Compound, Symmetry, Theory, Remark, Formation enthalpy [eV/atom]
ordered Si0.5Ge0.5, "R-3m, #166", MACE-MPA-0 (machine-learned potential), doubtful: it includes the strain energy of another functional's geometry, 0.39